Computed values

- MoFeCuMg in P4mm, No. 99, lattice fixed to that of MoFeCuIn: GGA-PBE density of states within about 0.2 eV of the Fermi level 0.845 states/eV per atom, mean Fermi velocity 2.381 10⁵ m/s, spin polarisation near the Fermi level -20.35 %, largest spin moment on one atom 2.146 μB
- LiBGeO4 in I-4, No. 82: r²SCAN lattice constant a 4.496 Å, lattice constant c 6.908 Å, density 3.671 g/cm³, mean distance to the nearest neighbour 1.587 Å; vs measured: a = 4.501, c = 6.898 Å